First-principles data

Task: estimate the r²SCAN+rVV10 result for Ca$_4$AsTe$_2$Br in P2/m, #10.
Answer: electron effective mass along b 0.30 m₀, effective electron mass m*$_e$ (∥ [101]) 0.31 m₀ and effective electron mass m*$_e$ (∥ [10−1]) 1.5 m₀